Within vdW-DF-cx, LiNbO3 (C2/m) is found to have an energy difference ΔE with respect to the R3̄ phase of 44.24 meV per atom.
Within rSCAN, ST12 C (remark: doubtful: it includes the strain energy of another functional's geometry) is found to have an energy difference ΔE with respect to the R3̄ phase of 74.28 meV per atom.